{"formula": "polar orthorhombic HfO2 (space group 29) with cation-site Cr at 6.25% and compensating O vacancies on 1.56% of the O sublattice", "case": "σ = 0, single SQS configuration, Hf30Cr2O63", "xc": "PBEsol", "mean static permittivity (at fixed strain)": 21.8, "static permittivity along the long axis a (at fixed strain)": 19.6, "static permittivity along b (at fixed strain)": 23.8, "static permittivity along the polar axis c (at fixed strain)": 21.9}
{"formula": "gas-phase ion-pair formation e⁻ + MoCl(NCMe)2 → MoCl(NCMe)⁻ + MeCN⁺ + e⁻", "case": "NCMe: acetonitrile", "xc": "ωB97M-V//ωB97X-D3(BJ)", "remark": "not checked against measurements; spin-contaminated", "thermochemical threshold energy at 0 K [eV]": 11.52}